crystal  space group  system  method  remark  result
gaseous W(CO)(NO)⁻  -  singlet, anion of: carbonyl(nitrosyl)tungsten  ωB97X-D3(BJ)  -  W Hirshfeld charge -0.22 e; Hirshfeld charge on the CO ligand -0.35 e; Hirshfeld charge on the nitrosyl ligand -0.43 e
the gas-phase reaction SnH3(NHMe) → SnH4 + HN=CH2  -  -  ωB97M(2)//PBE0-D3(BJ)  not checked against measurements  ΔH_298K for the reaction 92.7 kJ/mol
F adatom overlayer on Si-terminated WSi2(112) (tetragonal phase)  -  simulation cell of 1.24 nm² in the surface plane  rev-vdW-DF2  the surface itself rearranges  work function at a coverage of 14.5 per nm² 6.47 eV; mean Bader partial charge summed over each adsorbate, at 14.5 adsorbates per square nanometer -0.85 e; work function at a coverage of 16.9 per nm² 6.75 eV; mean Bader partial charge summed over each adsorbate, at 16.9 adsorbates per square nanometer -0.84 e
bare Cu(111) versus amorphous Si3N4 with 4.3 NH2 and 4.3 NH per nm²  -  initial uptake of tetrakis(dimethylamido)zirconium with no inhibitor, precursor at 10 Pa  transition-state theory on rev-vdW-DF2//r²SCAN+rVV10 (no better than guessing on published processes)  this method missed its lab check on sticking probabilities; first steps on ideal surfaces, not a film's selectivity; one patch of a glass that a learned potential made; the slab has a lower form; this approach missed its lab check on selectivity; uptake on Cu(111) may be too high  log10 of the uptake rate ratio of Cu(111) to Si3N4 at 150 °C 2.8; log10 of the uptake rate ratio of Cu(111) to Si3N4 at 250 °C 3.2; log10 of the uptake rate ratio of Cu(111) to Si3N4 at 350 °C 3.1
amorphous SiO2 surface bearing 4.1 OH groups per nm²  -  reaction O-H* + (O)2HfCl2* → (O)3HfCl* + HCl (later ligand exchange; following O-H* + HfCl4 → O-HfCl3* + HCl and then O-H* + O-HfCl3* → (O)2HfCl2* + HCl; the grafted Hf is bonded to two O and one OH of the surface), 1.45 nm² slab cell  r²SCAN+rVV10  one patch of a glass that a learned potential made  ZPE correction to the barrier -0.12 eV; ΔZPE of reaction (to separated products) -0.15 eV
wurtzite GaN with 50% In on the cation sublattice  -  zero stress, one Ga24In24N48 special quasirandom structure (SQS), single-domain  r²SCAN+rVV10  -  clamped-ion contribution to the piezoelectric constant e33 -0.84 C/m²; e33^int 1.92 C/m²; clamped-ion elastic modulus C33 377 GPa
gas-phase ion-pair formation e⁻ + ScMe2 → ScMe⁺ + CH3⁻ + e⁻  -  -  CCSD(T)//ωB97X-D3(BJ)  not checked against measurements  minimum energy thermochemically required for the reaction at 0 K 8.90 eV
gaseous Al(N(CH3)2)2Cp  -  -  PBE0-D3(BJ)  -  static dipole moment 0.91 D; HOMO energy -5.62 eV; computed HOMO–LUMO energy gap 5.34 eV; vibrational zero-point energy 653.7 kJ/mol; Sm° (T = 298 K) 495 J/(mol K)
a-InGaZnO4 (low density, 5.24 g/cc)  -  O atom (bonded to 1 In and 2 Ga at 1.81 to 2.08 Å), quenched structure 5, no defects  r²SCAN with semicore states  such values missed their lab check; a learned potential made the glass  C_Q(¹⁷O) 5.81 MHz
bare Ru(0001)  -  reaction Ti(NMe2)4 → Ti(NMe2)3* + NMe2* (Ti(NMe2)4 = tetrakis(dimethylamido)titanium), 1.01 nm² cell  r²SCAN+rVV10  this method missed its lab check on barriers  apparent activation energy relative to the separated reactants -2.99 eV
gaseous SiF3(StBu)  -  name: (tert-butanethiolato)trifluorosilane  binary-encounter-Bethe (BEB) theory on Hartree-Fock orbitals with an ωB97M-V threshold  not checked against measurements  maximum total ionisation cross section by electron impact 17.7 Å²; electron ionization (EI) cross-section peak energy 84 eV
cation-codoped polar orthorhombic Hf0.5Zr0.5O2 containing Sc (12.5% of cation sites) and Ta (12.5% of cation sites)  -  zero stress, single Hf12Zr12Sc4Ta4O64 SQS, homogeneous polarization switching via the tetragonal phase  GGA-PBEsol  not checked against measurements  switching barrier Eb 67.3 meV per formula unit; ΔE(reversed − initial), same dopant site occupancy -1.0 meV per formula unit; Ps = ΔP/2 along the c axis 55.0 μC/cm2
an extra Ru atom in amorphous Zr2Al2O7  -  charge +1, Fermi level at mid-gap, mean over cells' lowest sites  PBEsol on r²SCAN geometries  not checked against measurements; a learned potential made the glass; the glass settled further in some cells  incorporation energy with respect to bulk Ru 3.24 eV; solution energy with a gas-phase Ru atom as reference -4.52 eV
monoanion [SnCl2(OH)]⁻ in water solution  -  singlet, trigonal-pyramidal structure  ωB97M-V/SMD//B3LYP-D4 with no outer waters  -  tin–chlorine Wiberg bond order (WBO) 0.61; Sn-OH bond order (Wiberg) 0.62
aqueous conversion of [Ca(HO2)(OH)(H2O)5] (distorted pentagonal bipyramidal, singlet, ligand bound by 1 OH, protonated at coordinated O) to [Ca(HO2)(OH)(H2O)6] (square antiprismatic, singlet, ligand bound by 1 O, protonated at O)  -  balanced by liquid water; ligand, in any protonation state: peroxide  r²SCAN-D4/SMD//B3LYP-D4 with no outer waters  not checked against measurements  change in standard Gibbs free energy at 25 °C 12.7 kJ/mol
reaction SiClI3* → SiClI2* + I* on Si-terminated ZrSi2(021) (axes c < a < b)  -  -  RPBE//rev-vdW-DF2  the path may rise further; only an estimate, as no saddle converged; the reactant is unbound in this method, so this means little; the top lies below the separated reactants or products  activation energy from the adsorbed reactant -0.38 eV
hafnium dioxide (HfO2)  Pca2_1, #29  Sn substituting for Hf  G₀W₀@r²SCAN + r²SCAN relaxation energies  the host's gap may be too narrow; the carriers probably lie mostly on the host's atoms; not converged with the cell's size; not checked against measurements  (0/-2) level relative to the valence band maximum 4.49 eV
Si(100)-(2×1):H with one H bonded to each Si of every dimer  -  band of the twist of CH2 bonded to two C (mixed with the twist of CH2 bonded to C and Si; one mode per cell) at the reacting site after the step Si-H* + Si(nPr)Cl3 → Si-Si(nPr)Cl2* + HCl, lateral cell size 1.2 nm²  GGA-PBEsol  not checked against measurements; the product may have lower forms; rough, from few k-points  sum of the two in-plane components of the infrared intensity per cell 1.7 km/mol
sphalerite-type Al0.75Sc0.25N with 18.8% Zn occupancy of the cation sites and a compensating vacancy fraction of 6.25% on the N sites  -  stress-free, Al27Sc12Zn9N45 SQS supercell, one configuration  r²SCAN  not checked against measurements  a lattice parameter 4.546 Å
fragmentation of a free PbH molecule into Pb⁺ + H⁻ by inelastic electron scattering  -  -  ωB97M-V//ωB97X-D3(BJ)  not checked against measurements  minimum energy thermochemically required for the reaction at 0 K 8.14 eV
chlorine substituting for oxygen in amorphous indium gallium zinc oxide (In:Ga:Zn = 3:2:1)  -  for EF at the conduction band minimum and ½Cl2 and ½O2 reservoirs, at the oxygen site formerly bound to gallium at 1.88 and 1.89 Å and indium at 2.25 and 2.29 Å  DD-PBE0  a learned potential made the glass; not checked against measurements; one site in one model  formation energy at charge +1 3.24 eV; formation energy at charge -1 3.00 eV
substitutional C on the Si site near the SiO2/4H-SiC(1-100) interface  -  4-fold C-coordinated site in 4H-SiC, 2.0 Å away from interface 1  HSE  one site in one model; this method missed its lab check; includes rebonding  vertical transition level for charge -1 to 0 above the VBM of 4H-SiC 1.99 eV; E_relax after vertical transition (-1 → 0) 1.09 eV; 1D configuration coordinate offset ΔQ, charge states 0/-1 5.5 amu^½ Å
uncovered (110) face of tungsten  -  Cl atom (in Cl3Hf; bonded to Hf, and to W of the surface; one of 2 alike) of the adsorbed product of the step HfCl4 → HfCl3* + Cl*, surface concentration Γ = 0.88 nm⁻²  PBEsol ΔSCF on r²SCAN+rVV10 geometries  its lab check passed, but had no case like this; the product may have lower forms  EB(Cl 2p3/2) (EF = 0, calibrated to one experimental line) 199.21 eV
polar Pca2₁ phase of Hf0.5Zr0.5O2 with 6.25 cat.% Ge  -  (001) thin film, in-plane biaxial strain -2%, one Hf15Zr15Ge2O64 quasirandom supercell, homogeneous ferroelectric switching along the Pbcm path in which O²⁻ penetrates the cation planes  r²SCAN  not checked against measurements  switching barrier Eb 150.4 meV per formula unit; ΔE(reversed − initial), same dopant site occupancy 1.8 meV per formula unit; Ps = ΔP/2 along the c axis 75.5 μC/cm2
isolated system of one neutral technetium atom and one neutral cadmium atom  -  spin treatment: unrestricted, state: lowest found  scalar-relativistic r²SCAN  -  ⟨S²⟩ at 0.8 Å 3.76; ⟨S²⟩ at 0.9 Å 3.76; ⟨S²⟩ at 1 Å 3.76; ⟨S²⟩ at 1.1 Å 3.76; ⟨S²⟩ at 1.2 Å 3.76; ⟨S²⟩ at 1.3 Å 3.75
one Pb atom on a perfect GaS monolayer without a substrate  -  as adsorbed, periodic sheet model with 64 atoms  HSE06+rVV10 on r²SCAN+rVV10 geometries  -  highest occupied level relative to vacuum on the atom side -4.34 eV; LUMO energy relative to the vacuum level on the atom's side -3.68 eV
neodymium-doped GaN, hexagonal BN-like polymorph with planarity enforced, 8.33% cation-site doping  -  stress-free, Ga44Nd4N48 SQS supercell, one configuration  HSE06 on r²SCAN+rVV10 geometries  not checked against measurements  E − Ewz 431.1 meV per formula unit
non-crystalline In–Ga–Zn oxide with [In]:[Ga]:[Zn] = 2:3:1  -  O atom (neighbours Ga at 1.90 Å (which has 3 O), Zn at 1.94 Å (4 O), In at 2.13 Å (5 O); 1.94 Å from the defect) at an O vacancy (charge 0; the missing O was bonded to 2 In, 1 Ga and 1 Zn; nearest metals Ga at 1.6 Å, In at 1.7 Å, Zn at 2.1 Å, In at 2.5 Å and In at 3.5 Å)  r²SCAN  such values missed their lab check; a learned potential made the glass  C_Q(¹⁷O) 4.50 MHz; asymmetry parameter η of the electric field gradient tensor 0.63
amorphous Ta2O5 with 4.7 OH per nm²  -  reaction O-H* + Hf(NMe2)4 → O-Hf(NMe2)3* + HNMe2 (Hf(NMe2)4 = tetrakis(dimethylamido)hafnium) at a full inhibitor layer of trimethoxy(propyl)silane (bound by Si(nPr)(OMe)3 + H* → SiC5H13O2* + CH4O; 1.6 per nm²), less one molecule per cell,, 1.27 nm² cell, gas at 10 Pa  transition-state theory on optB88-vdW//r²SCAN+rVV10  not checked against measurements; one patch of a glass that a learned potential made; the slab has a lower form; with estimated vibrations  Ea,des of the gaseous product at 250 °C (Arrhenius) 0.76 eV; decadic logarithm of the rate constant for release of the gaseous product from the surface in s⁻¹ at 250 °C 11.0
gaseous ZnMe(OSiH3)  -  name: methyl(siloxo)zinc  ωB97M-V//ωB97X-D3(BJ)  -  Zn 4s character of the excess-electron orbital in the relaxed anion 44 %; C 2p character of the excess-electron orbital in the relaxed anion 12 %; O 2p character of the excess-electron orbital in the relaxed anion 5 %; C 2s character of the excess-electron orbital in the relaxed anion 5 %; fraction of the excess-electron orbital not spanned by the occupied free-atom shells at the anion equilibrium geometry 29 %; rms radius of the added electron's orbital at the anion equilibrium geometry 2.4 Å
H at the Σ13(431)[-111] symmetric tilt GB in bcc Mo  -  0.99 solutes per nm² of boundary  RPBE  the same calculation in r2SCAN missed its lab check  energy change on moving the solute from its most stable bulk Mo site to the most stable segregation site (negative if bound) -0.73 eV
the reaction SiH3OC(CH3)(CHC(CH3)(O))* → acac* + SiH3* on Ni/Si-terminated NiSi(111)  -  acac: acetylacetonate  RPBE//rev-vdW-DF2  a lower, chelated state may have been missed  activation energy from the adsorbed reactant 0.44 eV